According to PET-OMat-S (machine-learned potential), ZnZr3 (space group P-6m2) has a lowest optical phonon at the zone centre (negative if imaginary) of 56.43 cm⁻¹. According to GGA-PBEsol, BaCuGe3 (space group Fmm2) has a density of states within about 0.4 eV of the Fermi level of 0.246 states/eV per atom. According to HSE, LiAsF6 (lithium hexafluoroarsenate) (space group Fm-3m) has a formation energy of -2.51 eV/atom. According to revTPSS, La8AgAuAl2 (space group I4/mmm) (remark: doubtful: it includes the strain energy of another functional's geometry) has an energy of mixing from La4AgAl and La4AuAl in the P4/mmm structure of -3.215 meV/atom. At the SevenNet-l3i5 (machine-learned potential) level, BeHg6Se5Te2 (space group R3m) shows a formation energy of -0.22 eV/atom. At the r²SCAN level, Hf4ZrS5Se5 (space group P3m1) shows a mean electron effective mass of 0.69 m_e. According to r²SCAN, ScHf3O2S2 (space group P3m1) has a density of states within about 0.2 eV of the Fermi level of 0.551 states/eV per atom. At the vdW-DF3-opt2 level, Cu3Ge (copper germanide) (space group Pm-3m) shows a formation energy of 0.02 eV/atom. According to GGA-PBEsol, KScIn2I5Cl (space group P1) (remark: doubtful) has a hole mass (harmonic mean over directions) of 1.183 m_e. According to rVV10, SrPbCl2I2 (space group P-1) (remark: without LO-TO splitting) has a highest zone-center phonon frequency of 190 cm-1. According to HISS, ZnPt2In (space group Cmcm) has a density of states within about 0.2 eV of the Fermi level of 0.185 states/eV per atom. According to MACE-MPA-0 (machine-learned potential), Ag2PbBr4 (space group C2/m) ((010) biaxial strain, ε = -0.75%) has a lowest optical phonon at the zone centre (negative if imaginary) of 16.16 cm⁻¹.